Computed values

Task: estimate the r²SCAN+rVV10 result for polar orthorhombic (Pca21) Hf0.5Zr0.5O2 with Ge on 3.12% of the cation sites and Ce on 3.12% of the cation sites (stress-free, one quasi-random Hf15Zr15GeCeO64 cell, uniform polarization reversal with the polar and spacer layers swapping roles).
Answer: mean anion displacement relative to the cations 0.528 angstrom and effective charge of an anion over its travel -1.94 e

Q: What does r²SCAN+rVV10 give for Pca2₁ ZrO₂ with 3.12% Zn on cation sites, compensated by vacancies on 1.56% of O sites ((001) film at 0% biaxial strain, one quasi-random Zr31ZnO63 cell, uniform polarization reversal through the tetragonal structure)?
A: The mean anion displacement relative to the cations is 0.536 angstrom and the effective charge of an anion over its travel is -1.97 e.

Q: What does r²SCAN+rVV10 give for wurtzite AlN with Zr on 6.25% of the cation sites and compensating vacancies on 2.08% of the cation sites ((0001) film at +3% biaxial strain, one quasi-random Al44Zr3N48 cell, uniform polarization reversal through the layered hexagonal structure)?
A: The mean anion displacement relative to the cations is 0.987 angstrom and the effective charge of an anion over its travel is -3.06 e.

Task: estimate the r²SCAN+rVV10 result for polar orthorhombic (Pca21) ZrO2 with Ga on 6.25% of the cation sites and compensating vacancies on 1.56% of the O sites ((001) film at +2% biaxial strain, one quasi-random Zr30Ga2O63 cell, uniform polarization reversal with oxygen crossing the cation planes, through Pbcm).
Answer: mean anion displacement relative to the cations 0.800 angstrom and effective charge of an anion over its travel -2.06 e